Task: estimate the PBEsol ΔSCF on r²SCAN+rVV10 geometries result for an F atom (bonded to 3 Mg of the surface; accepting an H bond from O) of reacted CF2 (split into CHFO (with OH from the slab, with no bond to the surface) and F (on Mg)) on hydroxylated MgO(111) (13.1 bridging OH/nm²) (adsorbate coverage of 1.09 per nm²) (remark: its lab check passed, but had no case like this; other products may be lower).
Answer: F 1s BE (vs. E_vac of the adsorbate-free surface, one-point calibration to experiment) 688.70 eV

Task: estimate the HSE06 ΔSCF on r²SCAN+rVV10 geometries result for an F atom (bonded to Mo; F-Mo 1.83 Å; one of 2 alike) of intact adsorbed MoF6 on TiO₂(001) (anatase, hydroxylated, terminal OH at 4.7 nm⁻²) (adsorbate coverage of 0.78 per nm²) (remark: its lab check passed, but had no case like this; the real surface's full reconstruction is left out; at best metastable, as a reacted form is lower).
Answer: F 1s BE (vs. E_vac of the adsorbate-free surface, one-point calibration to experiment) 691.18 eV

Q: What does PBEsol ΔSCF on r²SCAN+rVV10 geometries give for an F atom (bonded to B) of intact adsorbed BF3 on (0001) face of wurtzite-structure ZnO after hydroxylation, carrying 5.6 OH bridges per nm² (adsorbate coverage of 0.92 per nm²) (remark: its lab check passed, but had no case like this; the slab has an unscreened polarization field; the slab's own field lowers the top's lines by roughly 0.2 eV against the substrate's; a bond of the surface opens)?
A: The F 1s BE (vs. E_vac of the adsorbate-free surface, one-point calibration to experiment) is 689.18 eV.

Q: What does RPBE ΔSCF on r²SCAN+rVV10 geometries give for an F atom (in ClF; bonded to Cl) of reacted ClF3 (split into ClF (on Pt) and 2 × F (on Pt)) on clean Pt(111) (adsorbate coverage of 0.94 per nm²) (remark: its lab check passed, but had no case like this; other products may be lower)?
A: The F 1s core-level binding energy (CLBE, Fermi-level reference, aligned to one measured peak) is 683.10 eV.

Q: What does r²SCAN ΔSCF on r²SCAN+rVV10 geometries give for an F atom (in C4F2; bonded to C; F-C 1.38 Å) of reacted hexafluorobutadiene (split into 4 × F (on Ta) and C4F2 (on Ta)) on clean Ta(110) (adsorbate coverage of 0.81 per nm²) (remark: its lab check passed, but had no case like this; other products may be lower)?
A: The F 1s core-level binding energy (CLBE, Fermi-level reference, aligned to one measured peak) is 685.22 eV.

Task: estimate the HSE06 ΔSCF on r²SCAN+rVV10 geometries result for an F atom (in F6W; bonded to W, and to Al of the surface; one of 2 alike) of reacted WF6 (turned into F6OW (with O from the slab, on Al)) on AlN(10-10), with one OH on each top Al and one H on each top N (coverage 1.08 per nm²) (remark: its lab check passed, but had no case like this; the surface is metastable, as it has a lower form; other products may be lower).
Answer: F 1s BE (vs. E_vac of the adsorbate-free surface, one-point calibration to experiment) 690.47 eV

Task: estimate the PBEsol ΔSCF on r²SCAN+rVV10 geometries result for an F atom (bonded to C) of intact adsorbed CH2F2 on Ru(0001) surface with a 1/4 ML p(2×2) oxygen adlayer in hcp hollow sites (adsorbate coverage of 0.99 per nm²) (remark: its lab check passed, but had no case like this).
Answer: F 1s core-level binding energy (CLBE, Fermi-level reference, aligned to one measured peak) 687.46 eV

Q: What does r²SCAN ΔSCF on HSE06 geometries give for an added F atom (bonded to 1 Al at 1.79 Å and 1 Ga at 1.92 Å with an angle of 164°; 0.6 Å into the Al0.25Ga0.75N from the interface at the Ga face (0001) of Al0.25Ga0.75N) at an N vacancy with added F (charge 0; 0.6 Å into the Al0.25Ga0.75N from the interface at the Ga face (0001) of Al0.25Ga0.75N) in a stack of Al₂O₃ on (0001)-oriented Al₀.₂₅Ga₀.₇₅N (remark: atoms' shifts narrowly missed their lab check; one small model of the interface; the glass has partly ordered)?
A: The F 1s BE referenced to the Al₀.₂₅Ga₀.₇₅N VBM (calibrated to a single experimental peak) is 684.56 eV.

Task: estimate the HSE06 ΔSCF on r²SCAN+rVV10 geometries result for a surface F atom (bonded to 2 Hf; 0.3 Å below the adsorbate-free surface's top heavy atom; one of 2 alike) beside intact adsorbed AlCl3 on fluorinated monoclinic HfO₂(1̄11) surface (18.3 F/nm²) (adsorbate coverage of 0.76 per nm²) (remark: its lab check passed, but had no case like this; the surface is metastable, as it has a lower form; a bond of the surface opens).
Answer: F 1s BE (vs. E_vac of the adsorbate-free surface, one-point calibration to experiment) 692.36 eV

Task: estimate the r²SCAN ΔSCF on r²SCAN+rVV10 geometries result for an F atom (bonded to C; one of 2 alike) of intact adsorbed CF2 on TiN(111), with a full layer of O in the places of the next N, and H on one O in three (coverage 1.08 per nm²) (remark: its lab check passed, but had no case like this; an idealized termination; at best metastable, as a reacted form is lower).
Answer: F 1s core-level binding energy (CLBE, Fermi-level reference, aligned to one measured peak) 686.84 eV

Task: estimate the r²SCAN ΔSCF on HSE06 geometries result for an added F atom (bonded to 1 Ga at 1.79 Å; 0.5 Å into the amorphous Al2O3 from the interface) at a Ga dangling bond (backed by two As and one O) with added F (charge 0; 0.1 Å into the In0.5Ga0.5As from the interface) in a stack of overlayer of Al₂O₃ on (001)-oriented In₀.₅Ga₀.₅As terminated by cations (remark: atoms' shifts narrowly missed their lab check; one small model of the interface; the alloy is an ordered stand-in).
Answer: F 1s BE referenced to the In₀.₅Ga₀.₅As VBM (calibrated to a single experimental peak) 683.49 eV

Q: What does r²SCAN ΔSCF on r²SCAN+rVV10 geometries give for an F atom (bonded to Si of the surface) of adsorbed atomic F on a-SiO₂ (4.1 Si-CH₃/nm²) (adsorbate coverage of 0.69 per nm²) (remark: its lab check passed, but had no case like this; one small patch, and a learned potential made the glass; at best metastable, as a reacted form is lower)?
A: The F 1s BE (vs. E_vac of the adsorbate-free surface, one-point calibration to experiment) is 690.73 eV.

Q: What does RPBE ΔSCF on r²SCAN+rVV10 geometries give for an F atom (bonded to Si, and to Ti of the surface) of intact adsorbed SiF2 on clean C54-TiSi₂(001) slab (adsorbate coverage of 0.64 per nm²) (remark: its lab check passed, but had no case like this; the thin slab distorts; the surface is metastable, as it has a lower form; a bond of the surface opens)?
A: The F 1s core-level binding energy (CLBE, Fermi-level reference, aligned to one measured peak) is 685.87 eV.